Computed values

When an O atom (bonded to 1 In, 1 Ga and 1 Zn; 3.56 Å from the defect) at interstitial H (charge +1; as a hydroxyl; nearest metals Zn at 2.5 Å, Ga at 2.5 Å, Zn at 2.5 Å, Ga at 2.7 Å and Zn at 3.0 Å) in a-InGaZnO₄ at a low density of 5.53 g/cm³ is calculated with r²SCAN (remark: such values missed their lab check; a learned potential made the glass), the quadrupole coupling C_Q of ¹⁷O is 5.62 MHz and the field-gradient asymmetry η is 0.28. We ran r²SCAN on an O atom (bonded to 1 In and 3 Zn; 3.56 Å from the defect) at interstitial H (charge -1; as a hydroxyl; nearest metals Ga at 2.4 Å, Zn at 2.5 Å, In at 3.1 Å, Ga at 3.4 Å and Zn at 3.7 Å) in amorphous 1:3:2 indium-gallium-zinc oxide (remark: such values missed their lab check; a learned potential made the glass; it may ionize in a larger cell; metals trap two of the electrons, and in HSE06 such forms are almost never as stable as charge +1) and found that its quadrupole coupling C_Q of ¹⁷O is -2.78 MHz and its field-gradient asymmetry η is 0.49.